{"compound": "Sc3InB", "space_group": "Pm-3m, cubic", "system": "in the Sc3InN lattice", "method": "DFT (PBEsol)", "average nearest-neighbor distance [Å]": 2.393, "mean distance d_avg of the 6 nearest atoms from the B site [Å]": 2.210}
{"compound": "CdZn3", "space_group": "Pmm2, orthorhombic", "system": "+0.8% [010] uniaxial strain", "method": "MACE-MPA-0 (machine-learned potential)", "strain energy per atom [meV/atom]": 0.107, "longitudinal stress in uniaxial tension (+) or compression (−) [GPa]": 0.238}
{"compound": "Ti4CN3", "space_group": "Pmmm", "system": "-3% biaxial strain in the (010) plane, other dimensions held", "method": "PET-MAD-S 1.6 (machine-learned potential)", "strain energy per atom [meV/atom]": 38.34, "mean biaxial stress (tension positive) [GPa]": -22.75}
{"compound": "AgCu5Sn6", "space_group": "P-3m1, trigonal", "method": "PET-OMAD-S (machine-learned potential)", "enthalpy of formation [eV/atom]": -0.05}
{"compound": "WMo3S4Se4", "space_group": "Cm, monoclinic", "system": "+4.5% [001] uniaxial strain", "method": "DFT-LDA", "average electron effective mass [m_e]": 0.68}
{"compound": "MgSiSb2", "space_group": "I-42d", "method": "DFT (PBEsol)", "volume per atom [Å3/atom]": 30.0}
{"compound": "SnSiO4", "space_group": "F-43m, cubic", "method": "RPBE", "calculated minimum direct energy gap [eV]": 2.690}
{"compound": "Ti2SiO2", "space_group": "I-4m2, tetragonal", "method": "LDA+U", "volume per atom [Å3/atom]": 15.2}